First-principles data

crystal; case; functional; remark; E_vac(P+ face) − E_vac(P− face) [eV]
unsupported 6-cation-layer (001) slab cleaved from ferroelectric o-HfO2 (Pca21); polar axis c, with 1 × (O replaced by NH) on each face per 26 Å² cell, faces named by its polarization as cut; PBEsol on r2SCAN+rVV10 geometries; "not checked against measurements; the film left that phase as it relaxed, and what it became depends on the search; sensitive to the arrangement of H"; 0.00
a free-standing (111) film of 5 cation layers cut from polar orthorhombic (Pca21) ZrO2; polar axis c, with 1 × (OH⁻ added on the positive face and H⁺ added on the negative face) per 46 Å² cell; LDA on r2SCAN+rVV10 geometries; "not checked against measurements; sensitive to the arrangement of H"; 0.36
unsupported 16-cation-layer (101) slab cleaved from ferroelectric o-Hf0.5Zr0.5O2 (Pca21); polar axis c, Hf and Zr in alternate planes, bare; r2SCAN on r2SCAN+rVV10 geometries; "not checked against measurements; unsure, as the film's gap is nearly or fully closed in r2SCAN+rVV10; it may have no barrier to the lower form; only metastable"; -4.66